Simulation summary

transition-state theory on r2SCAN+rVV10 (no better than guessing on published processes) run on disordered RuO2 on Ru(0001) with 3.8 OH nm⁻², a model of ruthenium's native oxide, versus a-SiO2 with 4.1 OH nm⁻², initial uptake of pentakis(dimethylamido)tantalum with no inhibitor, precursor at 10 Pa (remark: this method missed its lab check on sticking probabilities; first steps on ideal surfaces, not a film's selectivity; one patch of a glass that a learned potential made; the slab has a lower form; this approach missed its lab check on selectivity; uptake on oxidised Ru may be too high) finished: log10 of the uptake rate on oxidised Ru over that on SiO2 at 150 °C = 0.0, log10 of the uptake rate on oxidised Ru over that on SiO2 at 250 °C = 0.0, log10 of the uptake rate on oxidised Ru over that on SiO2 at 350 °C = 0.0